the Boltzmann equation for a metal (r2SCAN, scaled by Ziman's formula, with PBEsol's spin-orbit correction) run on Hf2B2N (space group R-3m), spin-orbit: if heavy finished: phonon-limited resistivity at 77 K by Ziman's formula in r2SCAN, with any correction for spin-orbit coupling = 1.08 μΩ cm
the Boltzmann equation for a metal (r2SCAN, scaled by Ziman's formula, with PBEsol's spin-orbit correction) run on Y3C12Sb2 (space group P-3m1, No. 164), spin-orbit: if heavy finished: phonon-limited resistivity at 77 K by Ziman's formula in r2SCAN, with any correction for spin-orbit coupling = 3.06 μΩ cm
the Boltzmann equation for a metal (r2SCAN, scaled by Ziman's formula, with PBEsol's spin-orbit correction) run on HfTaSb (space group Pnma, No. 62), spin-orbit: if heavy finished: phonon-limited resistivity at 77 K by Ziman's formula in r2SCAN, with any correction for spin-orbit coupling = 13.60 μΩ cm
the Boltzmann equation for a metal (r2SCAN, scaled by Ziman's formula, with PBEsol's spin-orbit correction) run on NiPt2Sn4 (space group R-3m), spin-orbit: if heavy finished: phonon-limited resistivity at 77 K by Ziman's formula in r2SCAN, with any correction for spin-orbit coupling = 2.14 μΩ cm
the Boltzmann equation for a metal (r2SCAN, scaled by Ziman's formula, with PBEsol's spin-orbit correction) run on ZrPdPt2 (space group P4/mmm), spin-orbit: if heavy finished: phonon-limited resistivity at 77 K by Ziman's formula in r2SCAN, with any correction for spin-orbit coupling = 2.24 μΩ cm
the Boltzmann equation for a metal (r2SCAN, scaled by Ziman's formula, with PBEsol's spin-orbit correction) run on ordered Ta0.75Nb0.25C (space group Pm-3m, No. 221), spin-orbit: if heavy finished: phonon-limited resistivity at 77 K by Ziman's formula in r2SCAN, with any correction for spin-orbit coupling = 3.28 μΩ cm
the Boltzmann equation for a metal (r2SCAN, scaled by Ziman's formula, with PBEsol's spin-orbit correction) run on ordered Hf0.25Zr0.75N (space group P-3m1, No. 164), spin-orbit: if heavy finished: phonon-limited resistivity at 77 K by Ziman's formula in r2SCAN, with any correction for spin-orbit coupling = 2.41 μΩ cm
the Boltzmann equation for a metal (r2SCAN, scaled by Ziman's formula, with PBEsol's spin-orbit correction) run on Lu2ScO3 (space group Pmmn), spin-orbit: if heavy finished: phonon-limited resistivity at 77 K by Ziman's formula in r2SCAN, with any correction for spin-orbit coupling = 5.58 μΩ cm
the Boltzmann equation for a metal (r2SCAN, scaled by Ziman's formula, with PBEsol's spin-orbit correction) run on MoPt2-type WPt2, spin-orbit: if heavy finished: phonon-limited resistivity at 77 K by Ziman's formula in r2SCAN, with any correction for spin-orbit coupling = 3.40 μΩ cm
the Boltzmann equation for a metal (r2SCAN, scaled by Ziman's formula, with PBEsol's spin-orbit correction) run on hexagonal WC (space group P-6m2) finished: phonon-limited resistivity at 77 K by Ziman's formula in r2SCAN, with any correction for spin-orbit coupling = 0.96 μΩ cm
the Boltzmann equation for a metal (r2SCAN, scaled by Ziman's formula, with PBEsol's spin-orbit correction) run on CaRhIr (space group Cmcm, No. 63), spin-orbit: if heavy finished: phonon-limited resistivity at 77 K by Ziman's formula in r2SCAN, with any correction for spin-orbit coupling = 6.10 μΩ cm
the Boltzmann equation for a metal (r2SCAN, scaled by Ziman's formula, with PBEsol's spin-orbit correction) run on α-Ta5Si3, spin-orbit: if heavy finished: phonon-limited resistivity at 77 K by Ziman's formula in r2SCAN, with any correction for spin-orbit coupling = 4.73 μΩ cm